At the r²SCAN level, RaInIO6 in P312, No. 149 shows a per-atom electron population of the occupied In(5s) states of 0.6, a mean energy of the filled indium 5s states measured from the valence band edge of -4.79 eV, a per-atom electron population of the occupied In(5p) states of 0.7, a mean energy of the filled indium 5p states measured from the valence band edge of -3.24 eV, a per-atom electron population of the occupied I(5p) states of 1.4 and a mean energy of the filled iodine 5p states measured from the valence band edge of -5.55 eV. According to r²SCAN, Mn2WSi in Fm-3m, No. 225 has an imaginary dielectric function ε_2 (interband only) at 0.5 eV of 1.0, an imaginary dielectric function ε_2 (interband only) at 0.75 eV of 2.2, an imaginary dielectric function ε_2 (interband only) at 1 eV of 2.1, an imaginary dielectric function ε_2 (interband only) at 1.25 eV of 2.9, an imaginary dielectric function ε_2 (interband only) at 1.5 eV of 13 and an imaginary dielectric function ε_2 (interband only) at 2 eV of 37. According to r2SCAN+rVV10, PaHI2 in R3m, No. 160 has a formation enthalpy of -1.0 eV atom⁻¹. At the r2SCAN shifted to the HSE06 gap level, Cu2ZrSn2S5 in C2/m, No. 12 shows a calculated absorption onset energy minus bandgap of 0.86 eV, an energy at which direct absorption first reaches 10 per micrometre of 2.01 eV, a direct optical absorption coefficient α at λ = 589 nm of 14 per μm and a theoretical maximum power conversion efficiency of a 0.5 μm thick solar cell from direct absorption of 10.9 %. According to r2SCAN+rVV10, Rb4UNp3S8 in R-3m, No. 166 has a magnetization M of 0.0 μ_B/atom. At the r2SCAN+rVV10 level, Y6BTe5 in C2/m, No. 12 shows an average interband dielectric loss factor ε″ over the 800–2500 nm band of 4.7. According to r²SCAN, YFe2GeC in Cmcm has a distance between the nearest iron and carbon atoms of 1.82 Å, a distance between the nearest iron and germanium atoms of 2.43 Å and a distance between the nearest yttrium and carbon atoms of 2.59 Å. According to r2SCAN+rVV10, C4H3KO4 in Pbcm has an electron m* (∥ a) of 4.3 m₀, an electron effective mass along b of 5.6 m₀ and an electron effective mass along c of 23 m₀. At the r²SCAN level, CoGeOSe in Pca21, No. 29 shows an antiferromagnetic ordering temperature of 123 K, a MFA critical temperature T_c of 250 K, a Weiss temperature θ_W of -487 K, a magnon bandwidth of 56 meV and a maximum magnon velocity of 29 km/s. According to r²SCAN, Sr2Pd4CuGe3 in P-4m2, No. 115 has a per-atom electron population of the occupied Pd(4d) states of 9.4, a palladium 4d band centre (filled states only, Fermi level at zero) of -3.44 eV, a per-atom electron population of the occupied Cu(3d) states of 9.8, a copper 3d band centre (filled states only, Fermi level at zero) of -2.45 eV, a per-atom electron population of the occupied Ge(4s) states of 1.6 and a germanium 4s band centre (filled states only, Fermi level at zero) of -8.77 eV. According to r2SCAN shifted to the HSE06 gap, LiAc4RhO8 in Cmmm, No. 65 has an index of refraction for a-polarized light (589 nm) of 2.26, a refractive index at 589 nm for light polarized along b of 2.09 and a refractive index n_c at 589 nm of 2.32. According to r2SCAN+U, CdNiPt2O6 in Cmmm, No. 65 has a mean atoms-in-molecules (AIM) charge on Cd of 1.35 e, a mean atoms-in-molecules (AIM) charge on Ni of 1.08 e, a mean atoms-in-molecules (AIM) charge on Pt of 1.64 e and a mean atoms-in-molecules (AIM) charge on O of -0.95 e. According to r²SCAN, Sc2Ru3Sn in P-3m1, No. 164 has a bulk modulus of 173 GPa. At the r2SCAN+rVV10 level, Ba3VS5 in Pnma shows a magnetization M of 0.0 μ_B/atom. According to r2SCAN+rVV10, C14H16CdN2O6 in P21/c has an elastic constant C11 of 40.3 GPa, an elastic constant C12 of 14.6 GPa, an elastic constant C13 of 22.6 GPa, an elastic constant C22 of 20.0 GPa, an elastic constant C23 of 15.6 GPa and an elastic constant C33 of 30.4 GPa. According to r²SCAN, Ta5Ru in P4/mmm, No. 123 (remark: metallic, and in good metals electrons carry most of the heat) has a κ_e (Wiedemann–Franz, 300 K) of 53 W/m·K, a Pugh's ratio B/G of 2.64, a P-wave velocity V_P of 4.58 km/s, a v_t of 2.30 km/s, a Debye velocity of 2.58 km/s, a θ_D of 297 K and a minimum phonon thermal conductivity of 0.77 W/m·K.